Calculated properties

With GGA-PBEsol, we obtain for trigonal K2CuIrH6 (space group P-3m1) a theoretical electronic band gap of 1.74 eV.
Calculations on trigonal SnPb5Te6 (space group P-31m) with WC yield a theoretical electronic band gap of 0.00 eV.